Simulation summary

According to RPBE//rev-vdW-DF2, MoO2Br2 adsorbed on Si-terminated Mo3Si(110) precovered with 7.4 CH3 per nm² (1.35 nm² cell) (remark: the same calculation in rev-vdW-DF2 missed its lab check on clean surfaces; the surface itself rearranges; the layer rearranges into a higher form than its reference, and a lower one may exist; it may split as it lands; the layer has a lower arrangement that the search missed) has a change in adsorption energy from the clean surface (positive if weaker) of 3.95 eV.
At the optB88-vdW//rev-vdW-DF2 level, CH2* on dmbd-precovered Ru(0001) (1.3 dmbd/nm²) (1.59 nm² cell, dmbd: 2,3-dimethylbutadiene) (remark: the same calculation in rev-vdW-DF2 missed its lab check on clean surfaces; the clean surface's cell may differ in width) shows a change in adsorption energy from the clean surface (positive if weaker) of 0.11 eV.
According to RPBE//rev-vdW-DF2, BH3 adsorbed on Rh(211) precovered with 1.7 hfac per nm² (1.78 nm² cell, hfac: hexafluoroacetylacetonate) (remark: the same calculation in rev-vdW-DF2 missed its lab check on clean surfaces; the layer has a lower arrangement that the search missed; the search may have missed a lower arrangement of the layer; the clean surface's cell may differ in width) has a change in adsorption energy from the clean surface (positive if weaker) of 0.10 eV.
According to rev-vdW-DF2, Si3H8(ads) on (Co,Si)-terminated CoSi(100) (Si precoverage = 13.7 atoms/nm²) (lateral cell area: 1.17 nm²) (remark: this method missed its lab check on clean surfaces; an adsorbate has partly split; an adsorbed state may be short-lived; it may split as it lands; it binds differently on the clean surface) has a change in adsorption energy from the clean surface (positive if weaker) of 2.89 eV.
According to r2SCAN+rVV10//rev-vdW-DF2, SiH(CH3)3 adsorbed on the (111) face of iridium with an existing adlayer of 3.1 acac/nm² (1.61 nm² cell, acac: acetylacetonate) (remark: the same calculation in rev-vdW-DF2 missed its lab check on clean surfaces; it may split as it lands; the layer has a lower arrangement that the search missed; the search may have missed a lower arrangement of the layer; the clean surface's cell may differ in width) has a change in adsorption energy from the clean surface (positive if weaker) of 0.17 eV.
According to RPBE//rev-vdW-DF2, Ni(iPr-dad)2 adsorbed on Ni/Si-terminated NiSi(111) precovered with 7.8 Ni per nm² (1.54 nm² cell, iPr-dad: 1,4-diisopropyl-1,4-diazabutadiene) (remark: the same calculation in rev-vdW-DF2 missed its lab check on clean surfaces; it binds differently on the clean surface) has a change in adsorption energy from the clean surface (positive if weaker) of -1.10 eV.
At the RPBE//rev-vdW-DF2 level, Mo(N(CH3)2)4 adsorbed on Si-terminated tetragonal MoSi2(112) precovered with 4.8 I per nm² (lateral cell area: 1.65 nm²) (remark: the same calculation in rev-vdW-DF2 missed its lab check on clean surfaces; includes a transfer of charge that depends on the cell, and is probably overstated; an adsorbed state may be short-lived; it binds differently on the clean surface) shows a change in adsorption energy from the clean surface (positive if weaker) of -0.16 eV.
At the RPBE//rev-vdW-DF2 level, MoCp2Cl2 adsorbed on Mo(110) precovered with 11.4 O per nm² (lateral cell area: 1.75 nm²) (remark: the same calculation in rev-vdW-DF2 missed its lab check on clean surfaces; an adsorbed state may be short-lived; it may split as it lands; the layer has a lower arrangement that the search missed; it binds differently on the clean surface) shows a change in adsorption energy from the clean surface (positive if weaker) of 0.01 eV.
According to RPBE//rev-vdW-DF2, the SiH2Cl2 adsorbate on the Si termination of TiSi2(111) (C54 structure) with an existing iodine adlayer of 5.9 atoms nm⁻² (lateral cell area: 1.36 nm²) (remark: the same calculation in rev-vdW-DF2 missed its lab check on clean surfaces; the surface itself rearranges; the layer rearranges into a lower form than its reference; an adsorbed state may be short-lived; it binds differently on the clean surface) has a change in adsorption energy from the clean surface (positive if weaker) of -0.12 eV.
According to rev-vdW-DF2, TiBr4 adsorbed on Al-terminated Al3Ti(110) precovered with 5.7 C2H5 per nm² (1.4 nm² cell) (remark: this method missed its lab check on clean surfaces; the program warned about an electronic state; it binds differently on the clean surface) has a change in adsorption energy from the clean surface (positive if weaker) of 1.91 eV.
According to RPBE//rev-vdW-DF2, SiH3Cl on Si-terminated NbSi2(10-12) with 6.5 Br atoms per nm² preadsorbed (lateral cell area: 1.53 nm²) (remark: the same calculation in rev-vdW-DF2 missed its lab check on clean surfaces; the surface itself rearranges; an adsorbed state may be short-lived; it binds differently on the clean surface) has a change in adsorption energy from the clean surface (positive if weaker) of 0.43 eV.
At the RPBE//rev-vdW-DF2 level, adsorbed Al(C2H5)3 on iPr-amd-precovered (0.6 nm⁻²) Al/Ni-terminated NiAl(110) (1.64 nm² cell, iPr-amd: N,N'-diisopropylacetamidinate) (remark: the same calculation in rev-vdW-DF2 missed its lab check on clean surfaces; the clean surface's cell may differ in width) shows a change in adsorption energy from the clean surface (positive if weaker) of 0.06 eV.
At the optB88-vdW//rev-vdW-DF2 level, WF6 adsorbed on Si-terminated tetragonal WSi2(112) precovered with 14.5 F per nm² (1.24 nm² cell) (remark: the same calculation in rev-vdW-DF2 missed its lab check on clean surfaces; the surface itself rearranges; the layer rearranges into a lower form than its reference; may include a further rebuilding of the surface; it binds differently on the clean surface) shows a change in adsorption energy from the clean surface (positive if weaker) of 0.58 eV.
According to RPBE//rev-vdW-DF2, H2O adsorbed on Si-terminated IrSi(011) (axes b < a < c) precovered with 5.1 OH per nm² (1.57 nm² cell) (remark: the same calculation in rev-vdW-DF2 missed its lab check on clean surfaces; it binds differently on the clean surface) has a change in adsorption energy from the clean surface (positive if weaker) of 0.14 eV.
According to r2SCAN+rVV10//rev-vdW-DF2, SiI2 adsorbed on Ni-terminated δ-Ni2Si(100) (axes b < a < c) precovered with 13.4 Si per nm² (1.05 nm² cell) (remark: the same calculation in rev-vdW-DF2 missed its lab check on clean surfaces; the surface itself rearranges; a bond is so stretched that an adsorbate may be little more than its pieces; the clean surface was searched harder than the layer) has a change in adsorption energy from the clean surface (positive if weaker) of 1.28 eV.
According to r2SCAN+rVV10//rev-vdW-DF2, SiH3SiHSiH3 adsorbed on Si-terminated TaSi2(10-12) precovered with 11.8 Si per nm² (1.53 nm² cell) (remark: the same calculation in rev-vdW-DF2 missed its lab check on clean surfaces; an adsorbate has partly split; an adsorbed state may be short-lived) has a change in adsorption energy from the clean surface (positive if weaker) of 0.27 eV.